First-principles data

| formula | space group | system | functional | remark | result |
|---|---|---|---|---|---|
| D019 Ti$_3$In(10$\bar{1}$0) surface | - | slab thickness = 15.2 Å | r2SCAN | - | electron work function 4.22 eV |
| CaCuSb | P63/mmc | (11-20) surface, 6.6 Å film | HSE06 | - | calculated energy gap 1.08 eV |
| ScAuAg | P4/nmm | - | PBEsol | - | electronic density of states near the Fermi level (within about 0.2 eV) 0.334 states/eV per atom; Voigt–Reuss–Hill shear modulus 48.93 GPa; Young's modulus (Voigt–Reuss–Hill average) 128.9 GPa; stiffness matrix element C11 146.4 GPa; stiffness matrix element C12 111.8 GPa; stiffness matrix element C13 82.68 GPa |
| Ga$_2$Te$_5$ | No. 87 | substitutional molybdenum impurity at the gallium site, 1 in every 8 substituted | vdW-DF2 | doubtful: it includes the strain energy of another functional's geometry | energy of substitution 2.03 eV |